MACE-MPA-0+D3(BJ) (machine-learned potential) run on monoclinic HfCl2Br2 (#13), S_Br center, 1-in-12 replacement finished: substitutional energy = 1.85 eV
PET-OMat-S (machine-learned potential) run on hexagonal CaZnSi (#194), Ni_Zn center, 1-in-8 replacement finished: substitutional energy = 0.09 eV